amorphous In-Ga-Zn oxide (In:Ga:Zn = 2:1:1), H atom (neighbours In at 1.84 Å (which has 5 O), Zn at 1.86 Å (4 O), Zn at 1.87 Å (4 O); nearest O at 2.33 and 2.37 Å) at interstitial H (charge -1; as H on metal; nearest metals In at 1.8 Å, Zn at 1.9 Å, Zn at 1.9 Å, Zn at 2.3 Å and Ga at 3.2 Å); HSE06 on r2SCAN geometries (remark: such values missed their lab check, which had only other elements; a learned potential made the glass; usually not the lowest form at this charge); ²H QCC (C_Q): 0.046 MHz; electric field gradient asymmetry parameter: 0.69
dissociative electron capture by AsCl2(SH) in the gas phase giving AsCl2 + SH⁻; ωB97M-V//ωB97X-D3(BJ) (remark: not checked against measurements); 0 K thermochemical limit for the reaction: 0.20 eV